DFT results

At the r²SCAN level, SrSbS3 (Pnma, No. 62) shows a principal component of the electric field gradient at the strontium site of -2.82 ×10²¹ V/m², a strontium electric field gradient (EFG) asymmetry parameter of 0.12, a magnitude of the Sr quadrupole coupling constant of 20.8 MHz, a highest nuclear quadrupole resonance frequency of strontium of 3.46 MHz, a principal component of the electric field gradient at the antimony site of -7.43 ×10²¹ V/m² and an antimony electric field gradient (EFG) asymmetry parameter of 0.04.